Q: What does HSE06 give for Ba2CuCl6 in P21/c?
A: The calculated smallest valence-to-conduction band separation at the same k-point is 2.98 eV.

Q: What does r2SCAN give for cubic ZnMn4Mo in F-43m?
A: The imaginary part of the interband dielectric function at 3 eV is 21 and the imaginary part of the interband dielectric function at 5 eV is 10.

Task: estimate the r2SCAN result for orthorhombic In11Mg3 in Immm.
Answer: In 5s partial density of states at the Fermi level per eV per In atom 0.11 and In 5p partial density of states at the Fermi level per eV per In atom 0.34

Task: estimate the r2SCAN result for monoclinic Cs2GeO3 in P21/c.
Answer: ΔEf -1.89 eV atom⁻¹

Task: estimate the r2SCAN result for monoclinic Pd8AsP2 in C2/m.
Answer: P 3p orbital occupancy per atom 3.4 and EF-referenced center of mass of the occupied P 3p partial DOS -5.49 eV

Q: What does r2SCAN give for orthorhombic Ru2Ta in Cmmm?
A: The imaginary part of the interband dielectric function at 0.5 eV is 89, the imaginary part of the interband dielectric function at 0.75 eV is 43, the imaginary part of the interband dielectric function at 1 eV is 33, the imaginary part of the interband dielectric function at 1.25 eV is 30, the imaginary part of the interband dielectric function at 1.5 eV is 28 and the imaginary part of the interband dielectric function at 2 eV is 28.

Q: What does r2SCAN+rVV10 give for monoclinic NpSrK2S4 in P2/m?
A: The electron effective mass along [010] is 4.9 m_e and the electron effective mass at 3° from the a axis is 11 m_e.

Task: estimate the r2SCAN result for orthorhombic Al5MgSc2 in Amm2.
Answer: 11 component of the elastic stiffness tensor in Voigt notation 155 GPa, 12 component of the elastic stiffness tensor in Voigt notation 48.1 GPa, 13 component of the elastic stiffness tensor in Voigt notation 44.0 GPa, 22 component of the elastic stiffness tensor in Voigt notation 140 GPa, 23 component of the elastic stiffness tensor in Voigt notation 52.2 GPa and 33 component of the elastic stiffness tensor in Voigt notation 158 GPa

Task: estimate the r2SCAN result for monoclinic IrRhHf2As2 in Pm.
Answer: hole mass 3° off the ab-plane normal 0.38 m_e, hole effective mass at 3 degrees from the crystallographic a direction 0.41 m_e and b-axis hole effective mass 0.42 m_e

Q: What does r2SCAN give for tetragonal Ni4Y2GeSb3 in P-4m2?
A: The ΔEf is -0.65 eV atom⁻¹.

Q: What does r2SCAN+rVV10 give for trigonal PtLiKBr6 in P312?
A: The calculated electronic band gap is 1.81 eV.

Q: What does r2SCAN give for rhombohedral IrNi6Ca3B2 in R-3m?
A: The (ρλ)_max (worst transport axis) is 20.8 ×10⁻¹⁶ Ω m².